* a free-standing (001) film of 6 cation layers cut from polar orthorhombic (Pca21) Hf0.5Zr0.5O2, polar axis c, Hf and Zr in alternate planes, 1×2 cell, with 2 × (OH⁻ added on the positive face and H⁺ added on the negative face), doped with 1 Ca for Hf and 1 O vacancy per 53 Å² cell, dopants in the outermost cation layer at the polarization's negative face: PBEsol on r²SCAN+rVV10 geometries (remark: not checked against measurements) solution energy per Ca, taking up rock-salt CaO and giving off monoclinic HfO₂ -1.020 eV per Ca
* isolated slab with 6 metal-atom layers built from bulk ferroelectric Pca21 ZrO₂ in the (100) orientation, calcium substituted for zirconium in the second cation layer, 1 Ca and 1 oxygen vacancy per 51 Å² (1×2) cell, bare surfaces, polar axis along c: PBEsol on r²SCAN+rVV10 geometries (remark: not checked against measurements) solution energy per Ca, taking up rock-salt CaO and giving off monoclinic ZrO₂ 0.411 eV per Ca, vacuum-level offset of the doped film minus that of the undoped film (dopant-side face relative to the opposite face) 0.48 eV